DFT results

1. BaHfAu₂Ga₂ in P6̄m2: PET-OMAD-S (machine-learned potential) (remark: without LO-TO splitting) top optical phonon 205 cm-1
2. HfTaVC₂ in R3m: MACE-MPA-0 (machine-learned potential) (remark: without LO-TO splitting) top optical phonon 603 cm-1
3. Ta₃TiC₃Si in Cm: PET-OMat-S (machine-learned potential) (remark: without LO-TO splitting) top optical phonon 713 cm-1
4. Ti₅MoCu₂ in I4/mmm: EAM (force field) (remark: without LO-TO splitting) top optical phonon 285 cm-1